First-principles data

formula	system	theory	remark	result
Zn_Al near the a-Al2O3/a-InGaZnO4 interface	site in the amorphous Al2O3 film, 0.9 Å off interface 1, CN = 4 (O)	HSE	one site in one model; includes a wider rearrangement of the stack; involves a charge at which the stack's own anions bond to each other; not converged with the cell's size; this method missed its lab check	Et − Ev (+1/-1), a-InGaZnO4 1.16 eV; (+1/-1) charge transition level below the CBM of amorphous InGaZnO4 1.47 eV; Et − Ev (+1/-1), a-Al2O3 0.80 eV; (+1/-1) charge transition level below the CBM of amorphous Al2O3 4.64 eV
N_O + H near the interface of amorphous SiO2 on amorphous InGaZnO4	d_int = 6.5 Å (in a-InGaZnO4, from interface #1)	r²SCAN	one site in one model; a metastable level in HSE06; the glass itself may hold the carrier; the same calculation in HSE06 missed its lab check	Et − Ev (+1/0), a-InGaZnO4 0.22 eV
O vacancy with 2 La substituting for 2 neighboring Hf near the a-HfO2/a-InGaZnO4 interface	d_int = 5.7 Å (in a-HfO2, from interface #1)	HSE	one site in one model; a metastable level; this method missed its lab check	Et − Ev (+1/0), a-InGaZnO4 1.40 eV